Simulation summary

| compound | symmetry | method | remark | lowest optical phonon frequency at Γ (imaginary shown as negative) [cm-1] |
|---|---|---|---|---|
| TaSi2C3 | I-4m2, tetragonal | PET-OMAD-S (machine-learned potential) | - | 161.2 |
| Ru-Ag-Cu compound RuAgCu2 | P3m1, trigonal | PET-OMat-S (machine-learned potential) | - | 59.52 |
| Mg-Cu-Al compound Mg2CuAl | P4mm, tetragonal | DFT-PBEsol | - | 127.6 |
| Ta5Nb4Pd | P4/mmm | SevenNet-0 (machine-learned potential) | - | 27.40 |
| Mg-Sc-Ga compound MgScGa | P63/mmc, hexagonal | MACE-MPA-0 (machine-learned potential) | - | 74.24 |
| Ca-La-Ni compound CaLa2Ni2 | Cmmm, orthorhombic | MACE-MPA-0 (machine-learned potential) | - | 48.96 |
| Pt-Ag compound Pt7Ag6 | R-3m, rhombohedral | DFT-PBEsol | - | 25.69 |
| Nb-Mo compound NbMo | P4/nmm, tetragonal | DFT-PBEsol | - | 141.3 |
| Fe-Pt-Ni compound Fe3Pt4Ni2 | C2/m, monoclinic | DFT-PBEsol | - | 83.79 |
| FeCo3Ni2 | P3m1 | EAM (force field) | - | 61.98 |
| Ta3Pt4 | I4/mmm | DFT-PBEsol | - | 71.61 |
| HfMoN | P4/nmm | DFT-PBEsol | - | 122.9 |
| francium rubidium bromide (FrRb2Br3) | P-3m1, trigonal | DFT-PBEsol | - | 36.00 |
| CuAl8 | I4/mmm | EAM (force field) | - | 150.4 |
| Sc-In-Al compound Sc5In2Al | I4/mmm, tetragonal | MACE-MPA-0 (machine-learned potential) | doubtful: it relaxed to a cell whose proportions differ from the given one's by over 8% | 108.6 |
| In6TeS2Se3 | Cm | PET-OMAD-S+D3(BJ) (machine-learned potential) | - | 29.98 |